Simulation summary

1. K₃NaNb₄O₁₂ (Im3̄m, cubic): r2SCAN meta-GGA theoretical band gap 1.96 eV